Si in the Σ = 5 (210) symmetric tilt boundary of fcc Al, tilt axis [001], substituting for Al, 1.12 solute atoms per nm² by LAK + Landauer transport (remark: the same calculation in r2SCAN missed its lab check on pure metals' clean boundaries; may not be converged) → specific resistance added to the clean boundary's 0.001 fΩ m², specific resistance 0.450 fΩ m², mean electron reflection probability 38.4 %, Landauer conductance per area 0.8526 ×10¹⁵ S/m²
Mg at the (11-24)[1-100] symmetric tilt grain boundary in hcp Ru, substituting for Ru, 3.1 solute atoms per nm² by LAK + Landauer transport (remark: the same calculation in r2SCAN missed its lab check on pure metals' clean boundaries; may not be converged) → specific resistance added to the clean boundary's -0.019 fΩ m², specific resistance 0.730 fΩ m², mean electron reflection probability 56.3 %, Landauer conductance per area 0.7715 ×10¹⁵ S/m²
H solute at the fcc Ir Σ5 (001) twist boundary, interstitial, 2.71 solute atoms per nm² by PBEsol with spin–orbit coupling + Landauer transport (remark: the same calculation in r2SCAN missed its lab check on pure metals' clean boundaries; may not be converged) → specific resistance added to the clean boundary's 0.026 fΩ m², specific resistance 0.638 fΩ m², mean electron reflection probability 55.1 %, Landauer conductance per area 0.8633 ×10¹⁵ S/m²
carbon at the (110) twist boundary (Σ3) of bcc tungsten, interstitial, 4.69 solute atoms per nm² by PBEsol + Landauer transport (remark: the same calculation in r2SCAN missed its lab check on pure metals' clean boundaries; the functionals differ widely on the added resistance; may not be converged) → specific resistance added to the clean boundary's -0.060 fΩ m², specific resistance 1.29 fΩ m², mean electron reflection probability 53.2 %, Landauer conductance per area 0.4141 ×10¹⁵ S/m²
W at the Σ3(112)[1-10] symmetric tilt GB in fcc Cu, substituting for Cu, 1.6 solute atoms per nm² by LAK + Landauer transport (remark: the same calculation in r2SCAN missed its lab check on pure metals' clean boundaries; may not be converged) → specific resistance added to the clean boundary's 0.579 fΩ m², specific resistance 0.688 fΩ m², mean electron reflection probability 43.6 %, Landauer conductance per area 0.6333 ×10¹⁵ S/m²
CsCl-type RuAl Σ3 (111)[1-10] symmetric tilt boundary with Ta replacing Ru, 6.49 solute atoms per nm² by r2SCAN + Landauer transport (remark: this method missed its lab check on pure metals' clean boundaries; may not be converged) → specific resistance added to the clean boundary's 2.2 fΩ m², specific resistance 3.71 fΩ m², mean electron reflection probability 83.7 %, Landauer conductance per area 0.2258 ×10¹⁵ S/m²
Sn at the coherent twin boundary of a Σ3 (111)[1-10] symmetric tilt bicrystal of fcc Rh, substituting for Rh, 3.2 solute atoms per nm² by LAK + Landauer transport (remark: the same calculation in r2SCAN missed its lab check on pure metals' clean boundaries; the solute hardly binds there; the solute's site lies off the boundary plane; may not be converged) → specific resistance added to the clean boundary's 0.231 fΩ m², specific resistance 0.299 fΩ m², mean electron reflection probability 40.1 %, Landauer conductance per area 1.341 ×10¹⁵ S/m²
Cu-for-Al substitution at the Σ11 (113)[1-10] STGB of L1₂-ordered Al3Sc, 1.81 solute atoms per nm² by LAK + Landauer transport (remark: the same calculation in r2SCAN missed its lab check on pure metals' clean boundaries; the solute hardly binds there; the solute's site lies off the boundary plane; may not be converged) → specific resistance added to the clean boundary's 0.14 fΩ m², specific resistance 1.92 fΩ m², mean electron reflection probability 52.3 %, Landauer conductance per area 0.2723 ×10¹⁵ S/m²